Calculated properties

We ran r2SCAN+rVV10 on SiH4 on a-SiO2 with 2.1 Me3SiO and 2.1 OH per nm² (adsorbed as the whole molecule, 0.69 per square nanometre) (remark: distant slab atoms move, so it may depend on the cell's size; one small patch, and a learned potential made the glass; the surface is metastable, as it has a lower form) and found that its net QTAIM charge of the adsorbate is 0.02 e and its VL shift upon adsorption is -0.06 eV.